DFT results

Calculations on Sn2(BF4)Cl3 (space group P31m, no. 157) with the Bethe-Salpeter equation (on r²SCAN's bands) yield a lowest singlet exciton binding energy from the Bethe–Salpeter equation of 0.305 eV and a splitting between the lowest singlet and the lowest bright exciton of 0.000 meV. Calculations on thallous formate (TlHCO2) (space group Pnna, no. 52) with DFT (r2SCAN) yield a static ε_r of 12.4. Calculations on Sr3PbS4 (space group Pm-3m, no. 221) with hybrid DFT (HSE06) yield a calculated min. direct gap of 1.95 eV. Calculations on Fe3Sn (space group Pm-3m, no. 221) with DFT (PBEsol) yield a lowest principal resistivity ρ_min at room temperature (phonon scattering only) of 33.07 uOhm cm, a mean current spin polarization ⟨P⟩ (e-ph scattering only) of 50 %, an abs(mean current spin polarization), e–ph scattering only of 50 % and a maximum spin polarization of the phonon-limited current over all directions of 50 %.